the ligand-exchange pathway from AlH(CH3)2 + SiH4 to AlH2(CH3) + SiH3CH3 in the gas phase was studied in transition-state theory with Eckart tunneling on ωB97M-V//ωB97X-D3(BJ) (remark: not checked against measurements), where its log10 rate constant (cm3 molecule-1 s-1, 100 °C, high-P limit) equals -27.5, its log10 rate constant (cm3 molecule-1 s-1, 200 °C, high-P limit) equals -24.6, its log10 rate constant (cm3 molecule-1 s-1, 300 °C, high-P limit) equals -22.7 and its log10 rate constant (cm3 molecule-1 s-1, 400 °C, high-P limit) equals -21.3. Within r2SCAN+rVV10, an adsorbed Bi monomer on fully Cl-capped Si(111) (one Cl per topmost Si) (remark: this method missed its lab check on barriers; a barrier under about 0.01 eV isn't resolved; the adatom is metastable, as it's lower once it enters or rearranges the surface) is found to have a minimum activation energy for surface diffusion by hopping of 0.008 eV. Within RPBE//rev-vdW-DF2, the reaction Ir(EtCp)* → Ir* + (EtCp)* on Ir(100) (remark: DFT didn't follow the whole path) is found to have a forward barrier Ea,fwd, referenced to the adsorbed reactant of 1.88 eV. Within r2SCAN+rVV10, In_n (n = 5) on bare rutile-phase TiO2(110) (lowest flat-lying form) (remark: depends on the slab's thickness) is found to have a shortest In-In internuclear distance in the cluster of 3.16 angstrom, a nearest-neighbor distance to a surface O atom of 2.31 angstrom, a Bader charge transfer from the cluster to the support (positive when the cluster loses electrons) of 3.72 e, a Σm_Hirshfeld over the cluster atoms (spin only) of 0.0 μB and a cluster–support adhesion energy, E_adh (gas-phase cluster fixed in the adsorbed geometry as reference, positive for binding) of 8.04 eV. Within harmonic transition-state theory on RPBE//rev-vdW-DF2, dissociation of adsorbed SiHCl3 into SiHCl2* and Cl* on Si-terminated MoSi2(112) (tetragonal phase) bearing 2.4 (CH3)3CN per nm² (1.65 nm² cell) (remark: the barrier may be too low, as DFT didn't follow the whole path) is found to have a decadic logarithm of the reactive sticking coefficient at 300 °C in the absence of blocking by the layer of -27.9. Within ωB97X-D3(BJ), the post-reactive complex for Zr(CH3)Cl3 + Al(CH3)3 → Zr(CH3)2Cl2 + Al(CH3)2Cl (ligand exchange, gas phase) (singlet) is found to have an entropy change from the isolated reactants at 298 K and 1 bar of -190.1 J/(mol K), a Zr···Al separation in the additional bonding contact between the reactants of 2.78 angstrom, a Zr-Al MBO (additional reactant–reactant bond) of 0.15, a Zr···C separation in the additional bonding contact between the reactants of 2.65 angstrom, a Zr-C MBO (additional reactant–reactant bond) of 0.33 and a sum of Hirshfeld atomic charges Σq over the fragment from reactant 1 of -0.11 e. the conversion of H2O and SiH2(OH)2 to SiH(OH)3 and H2 in an aqueous medium (undissociated molecules at 1 mol/L in pure water, no explicit solvent) was studied in PBE0-D3(BJ)/SMD//B3LYP-D4 (remark: checked against only a few measurements), where its ΔG_rxn at 25 °C equals -84.3 kJ/mol. Within r2SCAN+rVV10, a surface Pt atom (bonded to H and 9 Pt; 0.1 Å above the adsorbate-free surface's top heavy atom; one of 2 alike) beside reacted dicobalt hexacarbonyl tert-butylacetylene (split into C12H9Co2O6 (on Pt) and H (on Pt)) on bare Pt(111) (coverage 0.94 per nm²) (remark: other products may be lower) is found to have a Pt-H bond distance of 1.80 angstrom, a minimum Pt–Pt bond length of 2.71 angstrom and a longest Pt-Pt bond distance of 2.88 angstrom. Within LAK on r2SCAN geometries, a Zn atom (bonded to 4 O; 3.11 Å from the defect) at an O vacancy with one H 2.6 Å away (charge -1; as H on metal; the missing O was bonded to 2 In and 2 Zn; the metals nearest to the vacant site are Zn at 1.6 Å, In at 1.9 Å, In at 2.1 Å, Zn at 2.5 Å and Zn at 3.5 Å) in amorphous In-Ga-Zn oxide (In:Ga:Zn = 2:1:1) (remark: such values missed their lab check; a learned potential made the glass; metals trap two of the electrons, and in HSE06 such forms are almost never as stable as charge +1) is found to have a nuclear quadrupole coupling constant C_Q of ⁶⁷Zn of -18.3 MHz. A primary Sb recoil in gallium antimonide (GaSb) in F-43m (bonded to 4 Ga, 144-atom cell at 0 K, kicked about 3° off [-1-1-1], 3° from pointing at a bonded neighbour, on a line that passes 0.1 Å from the Ga atom 2.6 Å ahead, one trajectory after a recoil of 8.29 eV) was studied in r2SCAN molecular dynamics, where its potential energy relative to the perfect crystal at 8.04 fs equals 0.49 eV, its potential energy relative to the perfect crystal at 11.25 fs equals 1.02 eV, its potential energy relative to the perfect crystal at 18.1 fs equals 2.70 eV, its potential energy relative to the perfect crystal at 26.53 fs equals 4.18 eV, its potential energy relative to the perfect crystal at 35.44 fs equals 3.43 eV and its potential energy relative to the perfect crystal at 50.74 fs equals 2.53 eV. The band of the scissor of CH2 bonded to three Ru (one mode per cell) at the reacting site after the step Me* → CH2* + H* (earlier: Me is adsorbed alone) on clean Ru(0001) (1.0 nm² cell) was studied in r2SCAN+rVV10 (remark: such values missed their lab check in r2SCAN+rVV10; the product may have lower forms), where its harmonic vibrational wavenumber ν̃ equals 1569 cm^-1 and its harmonic frequency with H replaced by D equals 1128 cm^-1. An O atom (bonded to 1 Si at 1.62 Å and 1 Hf at 1.97 Å with an angle of 105°; 3.2 Å from the defect's centre; 0.4 Å into the amorphous SiO2 from the interface) at an O vacancy with 2 Al in place of 2 Hf beside it (charge -2; 1.3 Å into the monoclinic HfO2 from the interface) in a stack of monoclinic HfO2(001) on amorphous SiO2 was studied in HSE06 ΔSCF (remark: atoms' shifts narrowly missed their lab check; one small model of the interface; includes a wider rearrangement of the stack), where its O 1s BE shift vs. the same atom without the defect equals -1.86 eV. a shorted capacitor of polar (Pca21) Hf0.5Zr0.5O2 (001) between W(110) electrodes (8 cation planes thick, ordered alloy, bcc W strained to fit the film, abrupt single-domain model, polarization counted from cubic fluorite, with Al in place of all the outermost cations and 1/2 O removed for each outermost cation at its top interface, at the top electrode) was studied in LDA on r2SCAN+rVV10 geometries (remark: the same calculation in r2SCAN+rVV10 missed its lab check; includes any change in the interface's bonding), where its electron barrier change ΔΦn upon polarization switching (away from the electrode minus toward it) equals 0.73 eV. the aqueous conversion of [Mn(C2H6O7P2)(H2O)4]⁺ (octahedral, quintet, ligand bound by 2 phosphoryl O, protonated at alcohol O and phosphoryl O ×2) to [Mn(C2H7O7P2)(OH)(H2O)3]⁺ (octahedral, quintet, ligand bound by 2 phosphoryl O, protonated at alcohol O and phosphoryl O ×3) (balanced by liquid water; ligand, in any protonation state: 1-hydroxyethane-1,1-diphosphonate) was studied in r2SCAN-D4/SMD//B3LYP-D4 with no outer waters (remark: not checked against measurements), where its ΔG⦵ at 25 °C equals 3.7 kJ/mol. amorphous solid Ni72Al18C10 (melt-quenched, begun with parallel moments, atoms at rest, two spin channels in parallel) was studied in LDA + Kubo-Greenwood on PBEsol geometries (remark: the same calculation in PBEsol missed its lab check on glasses; spin mixing could raise it; some light atoms bonded to each other; a learned potential made the glass), where its ρ(T → 0) equals 93.5 uOhm cm. the loss of one H atom from adsorbed CH3CH2CH3 to the Si/Ti-terminated Ti5Si3(0001) surface, leaving CH3CH2CH2* and H* was studied in rev-vdW-DF2 (remark: this method missed its lab check; the program warned about an electronic state), where its forward barrier Ea,fwd, referenced to the adsorbed reactant equals 0.32 eV and its ETS relative to the gas-phase reactant equals -0.16 eV.